{"formula": "a single W adatom on Ir(111) under 3% of biaxial tension", "xc": "transition-state theory on PBEsol with r2SCAN+rVV10's prefactor", "remark": "not checked against measurements", "surface-diffusion hop rate per path, lowest-barrier direction, 25 °C [s⁻¹]": 4.1, "surface-diffusion hop rate per path, lowest-barrier direction, 100 °C [s⁻¹]": 980, "surface-diffusion hop rate per path, lowest-barrier direction, 250 °C [s⁻¹]": 510000, "surface-diffusion hop rate per path, lowest-barrier direction, 400 °C [s⁻¹]": 1.6e+07}
{"formula": "single Co adatom on monolayer MoSe2", "xc": "transition-state theory on r2SCAN+rVV10", "remark": "this method missed its lab check on barriers; assumes that the spin changes freely along the path", "surface-diffusion hop rate per path, lowest-barrier direction, 25 °C [s⁻¹]": 130, "surface-diffusion hop rate per path, lowest-barrier direction, 100 °C [s⁻¹]": 25000, "surface-diffusion hop rate per path, lowest-barrier direction, 250 °C [s⁻¹]": 1.1e+07, "surface-diffusion hop rate per path, lowest-barrier direction, 400 °C [s⁻¹]": 3.1e+08}